Calculated properties

orthorhombic (Pca2_1) Hf$_{0.5}$Zr$_{0.5}$O$_{2}$(001) ferroelectric capacitor with Mo(110) electrodes at zero bias, 8 cation planes thick, ordered alloy, bcc Mo strained to fit the film, abrupt single-domain model, polarization counted from cubic fluorite, with Ru in place of the metal of the electrode's first plane at its top interface, polarized toward the top interface, at the interface that the polarization points away from | r²SCAN+rVV10 (remark: not checked against measurements; an electrode reconstructed) | areal density of contacts from the film's O to the electrode's Mo: 18.9 per nm² | shortest length of contacts from the film's O to the electrode's Mo: 2.06 Å | mean length of contacts from the film's O to the electrode's Mo: 2.18 Å | areal density of contacts from the film's Zr to the electrode's Mo: 12.6 per nm² | shortest length of contacts from the film's Zr to the electrode's Mo: 2.96 Å | mean length of contacts from the film's Zr to the electrode's Mo: 3.38 Å